InGaZnO4 (amorphous), Zn atom (neighbours O at 1.93, 1.99 and 2.09 Å; H at 1.68 Å; nearest metal Ga at 3.09 Å; 1.68 Å from the defect) at interstitial H (charge -1; as H on metal; nearest metals Zn at 1.7 Å, Ga at 1.7 Å, Zn at 2.7 Å, Ga at 3.2 Å and Ga at 3.2 Å)
functional: r2SCAN meta-GGA
remark: not checked against measurements; a learned potential made the glass; usually not the lowest form at this charge; without the cell's charged background, about 0.2 eV higher per unit of positive charge; with the core hole its sign may differ
initial-state ΔBE(Zn 1s) vs. the Zn mean in the defect-free film: 0.21 eV
initial-state chemical shift of the Zn 1s XPS binding energy from the same atom's defect-free value: 0.07 eV